Simulation summary

compound & symmetry & functional & distance between nearest germanium atoms [Å] & La–Ge nearest-neighbor distance [Å] & distance between nearest tin atoms [Å] \\
\hline
LaSnGe & No. 63 & DFT (r2SCAN) & 2.56 & 3.12 & 3.13 \\